Simulation summary

When an O atom (neighbours Ga at 1.92 Å (which has 4 O), Ga at 1.94 Å (4 O), Zn at 2.00 Å (3 O), Zn at 2.34 Å (4 O); 2.68 Å from the defect) at an O vacancy (charge 0; the missing O was bonded to 2 In and 2 Zn; nearest metals In at 1.7 Å, Zn at 1.9 Å, In at 2.1 Å, Zn at 2.1 Å and Ga at 3.4 Å) in amorphous InGaZnO₄ with a low mass density of 5.24 g cm⁻³ (1 eV broadening, energy scale calibrated to ZnO's measured peak) is calculated with LAK with a full core hole on r2SCAN geometries (remark: not checked against measurements; a learned potential made the glass), the peak cross-section of the O K-edge absorption (1st of 2 peaks) is 1.37 Mb and the peak cross-section of the O K-edge absorption (2nd of 2 peaks) is 0.56 Mb.